Calculated properties

According to DFT-r2SCAN, ordered Ta₀.₅Nb₀.₅O₂ (P2₁) has a magnetic moment of 0.00 μ_B/atom. According to DFT-r2SCAN, Pt2Cu5 (C2/m) has a volume of 12.7 Å3/atom. At the DFT-r2SCAN level, HfMnGe (Pnma) shows a formation energy of -0.62 eV per atom. At the AMSET (on HSE06's bands) level, PbSn₃Se₄ (Pm) shows an electron mobility in the photodiode of 204.5 cm2/V·s and a hole mobility in the photodiode of 36.5 cm2/V·s. At the DFT-r2SCAN level, YAu₃Ga₂ (Pnma) shows a mass density of 11.58 g/cc, a ΔE vs. competing phases of 16 meV/atom, a cohesive energy of 3.92 eV per atom and a density of states at the Fermi energy of 0.28 per eV per atom. According to DFT-r2SCAN, BaMg₂Pb₂ (P4/nmm) has an elastic shear modulus of 22 GPa and an elastic modulus (E) of 56 GPa. At the DFT-r2SCAN level, the HfGa2-type TiAl₂ (116) surface shows a workfunction of 4.49 eV. According to Meep, on r2SCAN, AlB2-type TaB₂ (P6/mmm) has a wire-grid polarizer extinction ratio at 365 nm of 17.1 dB and a wire-grid polarizer transmittance at 365 nm of 61 %. According to derived from AMSET without the carriers' screening of phonons (r2SCAN's bands fitted to HSE06's, with spin-orbit coupling), and from the phonons' Boltzmann equation (r2SCAN), ordered Mg₀.₅Hg₀.₅Te (I4̄2d) (temperature: 300) has an n-type zT_max at 600 K with κ_lat extrapolated from 300 K of 0.3735. According to r2SCAN+rVV10, the AgInSnSe₄ (100) surface (I4̄) has an E_surf of 0.51 J/m2. At the the Bethe-Salpeter equation (on r2SCAN's bands) level, monoclinic wolframite ScNbO₄ shows a BSE binding energy of the lowest singlet exciton of 0.827 eV, an exciton singlet–triplet splitting of 105.1 meV, an oscillator strength f of the lowest-energy bright exciton, maximized over light polarization of 1.1 per nm³, a total oscillator strength of the lowest bright exciton of 0.37 per nm³, an energy of the first non-dark singlet exciton relative to the lowest singlet of 96 meV and an energy of the first bright exciton relative to the lowest singlet exciton of 96 meV. According to HSEsol, Mg3ZnTe4 (P-43m) has a magnetic moment of 0.00 μ_B/atom. At the DFT-PBEsol level, Pr₂Zn₇Al (P4̄m2) shows a bulk modulus B0 of 83 GPa. At the rev-vdW-DF2 level, HfSe₃ (P2₁/m) shows a magnetic moment of 0.00 μ_B/atom. At the DFT-HSE06 level, Cd₂SiS₄ (I4̄2m) shows a formation energy of -0.77 eV per atom. At the G0W0@r2SCAN level, Ti₂Nb₃ (I4/mmm) (start: r²SCAN) shows a G0W0 quasiparticle lifetime of electrons 2 eV above the Fermi level of 4.9 fs, an electron IMFP at 2 eV (G0W0) of 2.2 nm, a hot-hole lifetime at 2 eV (G0W0) of 2.7 fs, a hole λ_inel (2 eV, G₀W₀) of 0.7 nm and an electron IMFP at 5 eV (G0W0) of 0.5 nm. At the DD-r2SCANH with spin-orbit coupling level, rhombohedral beta-CuSCN shows a DD-r²SCANH Eg(min. direct) − Eg(fundamental) of 0.54 eV. At the DFT-HSE06 level, Al₂CS (I4̄2d) shows a computed Eg of 2.51 eV. According to DFT-r2SCAN, the (10-1) surface of MgNiAl3 (P21/m) (no spin) has an E_surf of 1.15 J/m2. According to DFT-r2SCAN, Ti₂ZnIn (P4/mmm) has a formation energy of -0.28 eV per atom. According to r2SCAN+rVV10, CdBeTe₂ (Pna2₁) has a volume of 27.8 Å3/atom. At the DFT-HSE06 level, ZnBeO₂ (Pna2₁) shows a computed Eg of 4.78 eV. At the HSE06, on the structure from r2SCAN+U level, SrV₂O₆ (Pnma) shows an electronic contribution to the relative permittivity at the HSE06 level of 4.04. At the r2SCAN+rVV10 level, NdScTe3 (Pnma) shows a mass density of 6.27 g/cc and a ΔE vs. competing phases of 162 meV/atom.